formula; space group; system; method; remark; result
amorphous HfAl2O5; -; reaction Al-O + NH3 → Al-NH2 + H-O of one molecule with one Al-O bond, at one 1.85 Å bond picked as typical, with the attacked Al bonded to 5 O, and the leaving O to 3 Al at angles of 100° and 131° to the bond; rev-vdW-DF2 on r2SCAN+rVV10 geometries; "barely checked against measurements; a learned potential made the glass; other bonds change too; probably about 0.2 eV too low, to judge by coupled cluster on molecules; the search is unsure in glasses with a metal"; ETS (vs. free gas + empty glass) 2.81 eV
H_i near the a-Al2O3/a-InGaZnO4 interface; -; 4.5 Å from interface 1 in a-InGaZnO4, bonded to 1 O for q = +1 and to 1 Ga for q = -1, EF at the VBM of a-InGaZnO4, relative to H2 molecules; r2SCAN meta-GGA; "one site in one model; the H stays a proton, with its electrons on the stack's own atoms; not checked against measurements"; formation energy, charge state 0 2.13 eV
InGaZnO4; P2/m; Hf on In's site next to a vacancy of O, with its cations ordered, on the In site with 6 O neighbours at a mean 2.19 Å and the O site with 1 Ga + 3 In neighbours at a mean 2.15 Å, net spin 1 μB at charge +2 and 0 μB at charge +1, in a metastable form at charge +1; HISS; "one charge is never the lowest (negative U); the pair isn't bound at some charges; this method missed its lab check"; "(2+/+) double donor level above the valence band 3.24 eV; (2+/+) double donor level below the conduction band 0.80 eV"
F on O's site in amorphous In-Ga-Zn oxide (In:Ga:Zn = 3:1:1); -; at an O site originally bonded to Zn at 1.91 Å, In at 2.02 Å, In at 2.03 Å; HISS; "a learned potential made the glass; not checked against measurements; one site in one model; the ion has left its site, so it's more like an interstitial near a neutral vacancy; includes a lasting rearrangement of the glass"; (+/-) transition level below the conduction band -1.00 eV
H interstitial in amorphous In-Ga-O (In:Ga = 1:5); -; charge +1, H bonded to an O whose Ga neighbours lie at 1.84 and 1.86 Å, next O at 1.42 Å from the H; r2SCAN meta-GGA; "a learned potential made the glass; this method's wavenumbers just missed their lab check"; "O-H stretching mode frequency (harmonic) 2114 cm⁻¹; R_O-H 1.054 Å; net Bader charge of H 0.63 e"
rutile TiO2; -; (001) film strained 50% of the way to the lattice of WO2, space group I-4, the ideal rutile cell's axes a ≤ b; PBEsol on r2SCAN+rVV10 geometries; this method missed its lab check; "a-axis high-frequency permittivity ε∞ 6.49; high-frequency dielectric constant along b 6.49; ε∞ (E ∥ c) 8.43"
graphite(0001); -; one impact of a neutral 48 eV Ar atom, incident along the normal, on a line that passes 0.08 Å from C at the top and 1.36 Å from C at the top, slab at 0 K, depths below the host's highest atom, negative above it; r2SCAN molecular dynamics; one trajectory, not a mean; "instantaneous projectile kinetic energy (t = 0.9 fs) 48.03 eV; instantaneous projectile kinetic energy (t = 5.1 fs) 47.78 eV; instantaneous projectile kinetic energy (t = 9.4 fs) 45.63 eV; instantaneous projectile kinetic energy (t = 14 fs) 36.00 eV; instantaneous projectile kinetic energy (t = 18.3 fs) 18.36 eV; instantaneous projectile kinetic energy (t = 20.5 fs) 9.85 eV"
clean NiAl(110) slab; -; "surface Al atom (bonded to 6 Ni and 2 Al, and to N of the adsorbate; 0.2 Å above the adsorbate-free surface's top heavy atom) beside intact adsorbed aniline, adsorption density 1.08 nm⁻²"; r2SCAN+rVV10; -; "minimum Al–Ni bond length 2.51 Å; longest Al–Ni bond length 2.67 Å; aluminum–aluminum bond length 2.88 Å; aluminum–nitrogen bond distance to the adsorbate 2.16 Å"